At the PET-MAD-S 1.6+D3(BJ) (machine-learned potential) level, BiSbSTe2 [R3m] shows an incompressibility of 29 GPa.